Within PBE+D3(BJ), Hf3S4Se2 [P-3m1] is found to have a lattice constant a of 3.642 Å and a lattice constant c of 17.59 Å. Within PBEsol, HfTiO4 [P21] is found to have a lattice constant a of 4.834 Å, a lattice constant b of 4.934 Å and a lattice constant c of 5.087 Å.